First-principles data

We ran r²SCAN on Hf on Zr's site next to Si on Zr's site in monoclinic ZrO2 [P21/c] (charge 0, C1 symmetry, local vibrational mode: the 3rd highest of 3) (remark: its lab check passed, but had no case like this; the structure may be metastable in r2SCAN; may lie within the host's longitudinal optical band) and found that its isotope shift of the harmonic wavenumber (³⁰Si in place of ²⁸Si at the defect's Si) is -9.6 cm-1.
We ran HSE06 ΔSCF on r²SCAN+rVV10 geometries on a C atom (bonded to O and Mo; one of 5 alike) of intact adsorbed Mo(CO)6 on clean (100)-oriented MgO surface (coverage = 0.71/nm2) (remark: not checked against measurements; a bond of the surface opens; less sure, as electrons probably drifted into a level that the hole pulls down) and found that its core-level C 1s binding-energy shift (relative to C bonded to O and Mo in gaseous hexacarbonylmolybdenum) is -2.31 eV.
When lattice diffusion of Ge in Cu is calculated with PBEsol (remark: the same calculation in r2SCAN missed its lab check), the energy of the substitutional Ge above the most stable state of Ge there is 0.00 eV and the energy of the pair of substitutional Ge and a vacancy on Cu sites above the most stable state of Ge there is 1.05 eV.
We ran HSE06 ΔSCF on r²SCAN+rVV10 geometries on a Hf atom (in C12H33HfN4; bonded to 4 N, and to O of the surface) of reacted Hf(NEtMe)4 (turned into C12H33HfN4 (with H from the slab, on O)) on hydroxylated bixbyite In2O3(111), with 3.4 bridging OH per nm² (coverage 0.56 per nm²) (remark: not checked against measurements; other products may be lower; less sure for a transition metal in a compound) and found that its core-level Hf 4f7/2 binding-energy shift (relative to Hf bonded to 4 N in gaseous Hf(NEtMe)4) is 0.27 eV.
When interstitial Ru in 4H-SiC [P63mc] (4H polytype, charge -1, spin 1/2, about C1 symmetry, nucleus: Ru with 4 C at 2.00 to 2.17 Å and 6 Si at 2.16 to 2.48 Å, part of the defect and with the most spin) is calculated with r²SCAN on HSE06 geometries (remark: transition-metal guests' couplings missed their lab check; the orbital term is left out, and may be large), the isotropic ¹⁰¹Ru hyperfine coupling a is 43.8 MHz and the axial ¹⁰¹Ru hyperfine coupling b (A∥ = a + 2b) is -14.9 MHz.
We ran rev-vdW-DF2 on the reaction SiH3N(CH3)2* → SiH2N(CH3)2* + H* on Si-terminated tetragonal MoSi2(112) precovered with 3.6 (Cp) per nm² (1.65 nm² cell) (remark: this method missed its lab check on clean surfaces' barriers; the layer rearranges into a higher form than its reference, and a lower one may exist; the search may have missed a lower arrangement of the layer; it binds differently on the clean surface; the clean surface's cell may differ in width) and found that its energy of the transition state less that on the clean surface, both relative to the gas is 1.60 eV.
We ran r²SCAN molecular dynamics on the recoil ejection of MoCl from the surface of Cl-modified Mo(100) (5.1 Cl nm⁻² added to the bare surface) (kick along the outward normal to the group MoCl as a whole with ligands that it shared with its neighbours, which has 9 Mo-Mo and 1 Cl-Mo bonds to the surface and whose Mo lies 2.12 Å below the highest atom, 0.79 nm² cell at 0 K) (remark: this method missed its lab check on differences between elements' cohesive energies; the threshold for a recoil of one of its atoms alone could be quite different) and found that its threshold recoil energy is 7.97 eV and its ratio of the threshold recoil energy to the frozen-atom removal energy is 1.06.
We ran HSE06 on Si at the Hf position complexed with a missing O atom (Si_Hf–v_O) in ordered Hf0.5Zr0.5O2 [Pc] (polar orthorhombic phase, Hf and Zr in alternate (001) planes, charge -1, spin 1/2, on the O site with 2 Hf and 1 Zr at a mean 2.11 Å, about C1 symmetry, nucleus: Zr with 7 O at 2.09 to 2.29 Å, 3.12 Å from the atom with the most spin) and found that its quadrupole coupling eQVzz/h of ⁹¹Zr is 18.5 MHz, its field-gradient asymmetry η is 0.73, its net spin on the atom (in its Voronoi cell) is 0.088 electrons, its net s spin on the atom (in its PAW sphere) is 0.006 electrons, its net p spin on the atom (in its PAW sphere) is 0.001 electrons and its net d spin on the atom (in its PAW sphere) is 0.057 electrons.
We ran r²SCAN on a Ga atom (bonded to 4 O; 3.90 Å from the defect) at an O vacancy (charge +2; the missing O was bonded to 1 In and 2 Ga; nearest metals Ga at 2.0 Å, In at 2.1 Å, In at 2.8 Å, Ga at 3.0 Å and Ga at 3.1 Å) in a-InGaZnO4 obtained at a quenching rate of 270 K ps⁻¹ (remark: such values missed their lab check; a learned potential made the glass) and found that its quadrupole coupling C_Q of ⁷¹Ga is 9.3 MHz and its field-gradient asymmetry η is 0.82.
We ran TASK on substitutional N on the O site near the interface of Al2O3 on GaN(0001) (GaN(000-1)/a-Al2O3, N face, interface 2, 4.6 Å into a-Al2O3, site coordinated by 3 Al) (remark: one site in one model; the same calculation in HSE06 missed its lab check) and found that its transition level above valence band of GaN (+1/0) is 0.64 eV and its transition level above valence band of GaN (0/-1) is 1.09 eV.
We ran r²SCAN+rVV10 on rev-vdW-DF2 geometries on an ordered monolayer of the alcohol C8H18O (R-OH → RO* + ½ H2, R = octyl) on clean Ni(111) (Γ = 5.5 molecules nm⁻², 2/cell) (remark: this kind of calculation missed its lab check; such changes were mostly too negative) and found that its change in work function on coating is -1.92 eV.
We ran ωB97M-V/SMD//B3LYP-D4 on the breaking of the Ti-O bond in a cluster model of TiO2, TiF3-OTi(OH)3, on reaction with HF in the aqueous phase (3 additional explicit waters, etchant concentration 1 mol/L, via initial coordination of the entering group to the metal) (remark: this method missed its lab check; includes the metal's uptake of water; the metal may hold too few waters; forms with a further bridge, which can be much lower, were left out) and found that its electronic energy of the reactant complex relative to the separated reactants is -103.1 kJ/mol, its electronic energy of the first transition state relative to the separated reactants (Ti-F forms and H transfer) is -80.1 kJ/mol, its electronic energy of the first intermediate relative to the separated reactants (with the bond whole and a new group other than water on the metal) is -152.2 kJ/mol, its electronic energy of the second transition state relative to the separated reactants (H transfer) is -92.1 kJ/mol, its electronic energy of the second intermediate relative to the separated reactants (with the bond whole and a new group other than water on the metal) is -135.8 kJ/mol and its electronic energy of the third transition state relative to the separated reactants (Ti-O breaks) is -96.6 kJ/mol.